Computed values

| formula | symmetry | method | theoretical band gap [eV] | expt. |
|---|---|---|---|---|
| CeFe₂F₈ | #8 | HSE06 | 1.3 | - |
| C₁₃H₁₄BClN₄O₄ | #2 | r2SCAN+rVV10 | 3.5 | - |
| C₁₁H₁₅N₃O₄S | #2 | HSE06 | 3.3 | - |
| Rb₂Mg₃ScF₁₂ | #166 | r2SCAN | 0.0 | - |
| Mn₃Cr₃Te₂O₁₆ | #1 | HSE06 | 1.5 | - |
| Y₂O₃ (yttrium(III) oxide) | #11 | HSE06 | 5.2 | Y2O3 (Ia-3): band gap 5.6 eV (approximate) |
| CoNb2Se4S2 | C2/m | HSE06 | 0.0 | - |
| TeS | #1 | r2SCAN+rVV10 | 1.0 | - |
| AcGa(PO₄)₂ | #147 | HSE06 | 7.2 | - |
| LiTl3Cr2Cl9 | P-3m1 | HSE06 | 0.6 | - |
| ZnMnSeS | #160 | HSE06 | 3.0 | - |
| Cs₂GeCl₅F | #107 | HSE06 | 3.9 | - |